Simulation summary

compound & space group & case & method & remark & result \\
\hline
SnS$_{2}$ & I4$_{1}$/amd & Si$_{\mathrm{Sn}}$, sublattice concentration 1/8 & AM05 & doubtful: it includes the strain energy of another functional's geometry & energy of substitution -0.49 eV \\
Cd$_{2}$Hg$_{3}$Se$_{3}$Te$_{2}$ & Cm & Br$_{\mathrm{Se}}$ (site 3 of 3), sublattice concentration 1/9 & PBEsol+D3(BJ) & doubtful: it includes the strain energy of another functional's geometry & energy of substitution -0.16 eV \\
Zr$_{8}$Bi(001) surface & I4/mmm & 8.4 Å thick & r2SCAN+SOC & - & calculated bandgap 0.00 eV \\
AuZnGe & F-43m & Hg substituting for Au, 1 in 8 & r2SCAN+rVV10 & - & N(E) within ~0.4 eV of E$_{F}$ 0.266 states/eV per atom \\
Sn3Te2S2 & P-1 & Sb substituting for Te, 1 in 10 & rev-vdW-DF2 & doubtful: it includes the strain energy of another functional's geometry & energy of substitution 0.73 eV \\
Pd$_{8}$Au(100) surface & I4/mmm & 8.3 Å thick & r2SCAN & - & mean NN distance 2.702 Å; separation of the film's two opposite outermost atomic planes 6.808 Å; minimum interatomic distance 2.696 Å \\
NaCd$_{4}$P$_{3}$(11$\bar{2}$0) surface & R$\bar{3}$m & 6.5 Å thick & sX-LDA & - & electron affinity 4.75 eV \\
Ta$_{3}$NbC$_{2}$N$_{2}$ & P$\bar{6}$m2 & - & PBEsol & - & elastic stiffness constant C$_{33}$ 828.7 GPa; elastic stiffness constant C$_{44}$ 153.6 GPa; VRH Poisson's ratio 0.251; polycrystalline longitudinal sound velocity 6.690 km s⁻¹; speed of sound (shear waves, polycrystal) 3.857 km s⁻¹; Debye characteristic temperature from elastic data 574.0 K \\
LaWN$_{2}$ & C2/m & - & r2SCAN & - & N(E) within ~0.4 eV of E$_{F}$ 0.324 states/eV per atom; VRH shear modulus G 125.0 GPa; Young's modulus (Voigt–Reuss–Hill average) 310.0 GPa; VRH Poisson's ratio 0.240; polycrystalline longitudinal sound velocity 6.019 km s⁻¹; speed of sound (shear waves, polycrystal) 3.519 km s⁻¹ \\
FePd$_{4}$ & I4/m & - & PBEsol & - & N(E) within ~0.4 eV of E$_{F}$ 1.067 states/eV per atom; degree of spin polarisation around E$_{F}$ -32.06 %; VRH shear modulus G 70.58 GPa; Young's modulus (Voigt–Reuss–Hill average) 189.3 GPa; elastic stiffness constant C$_{11}$ 278.5 GPa; elastic stiffness constant C$_{12}$ 145.2 GPa \\
BaAu3Ga2 & P6/mmm & - & HSE06 & - & N(E) within ~0.4 eV of E$_{F}$ 0.394 states/eV per atom \\
BaAuGe$_{2}$ & Cmcm & - & r2SCAN & - & cell length a 4.810 Å; lattice constant b 18.36 Å; unit-cell edge length c 4.475 Å; crystal density 8.062 g/cm^3; mean NN distance 2.811 Å; minimum interatomic distance 2.603 Å \\
MnAl$_{2}$Ge & Cmcm & - & HSE06 & - & calculated bandgap 0.00 eV \\
Sc2AgGa2 & P4/mbm & neutral H interstitial, 30-atom cell, from the pure elements & rev-vdW-DF2 & doubtful: it includes the strain energy of another functional's geometry & formation energy -0.37 eV \\
Sr$_{2}$SnGe$_{2}$ & P4/mbm & Sn$_{\mathrm{Ge}}^{0}$, relative to the pure elements, supercell of 30 atoms & HSE06 & doubtful: it includes the strain energy of another functional's geometry & formation energy 0.05 eV \\
K2PdS2 & Immm & (100) surface, 5.4 Å film & MACE-MPA-0 (machine-learned potential) & - & surface energy γ 0.68 J/m^2 \\
wurtz-stannite Ag$_{2}$CdSiS$_{4}$ & - & Se$_{\mathrm{S}}$ (site 1 of 3), sublattice concentration 1/16 & PBEsol+D3(BJ) & doubtful: it includes the strain energy of another functional's geometry & energy of substitution 0.57 eV \\
MgRh$_{2}$NiC & P4/mmm & V$_{\mathrm{Rh}}^{0}$, supercell of 30 atoms & HSE06 & doubtful: the average over energy may be far from the value at the Fermi level itself, and can even change the other way & N(E) within ~0.4 eV of E$_{F}$ 0.216 states/eV per atom \\
Ta$_{4}$Nb$_{5}$(10$\bar{1}$0) surface & P$\bar{3}$m1 & 12.0 Å thick & HISS & - & electron work function 3.84 eV \\
B2 PdAl & - & Pt$_{\mathrm{Al}}$, 6.25% Pt substitution & r2SCAN & - & cell length a 3.056 Å; avg. dopant–NN distance (8 neighbors) 2.804 Å; relative change in mean atomic volume 0.423 % \\
NiGeO3 & R-3 & (0001) surface, 4.5 Å film & LDA+U+SOC & - & electron affinity 3.47 eV \\
Ca$_{3}$Mg$_{7}$Ag$_{4}$ & C2/m & Zn$_{\mathrm{Mg}}$ (site 4 of 4), sublattice concentration 1/21 & r2SCAN & - & N(E) within ~0.4 eV of E$_{F}$ 0.494 states/eV per atom \\
B$_{4}$P$_{2}$AsSb(11$\bar{2}$0) surface & R3m & 5.1 Å thick & r2SCAN+D4 & - & calculated bandgap 0.00 eV \\
BaCaLaN2 & P2/m & - & r2SCAN+D3(BJ) & - & crystal density 4.610 g/cm^3; mean NN distance 2.530 Å; cell length a 6.511 Å; lattice constant b 3.749 Å; unit-cell edge length c 10.27 Å; interaxial angle β in the conventional cell 98.23 degrees \\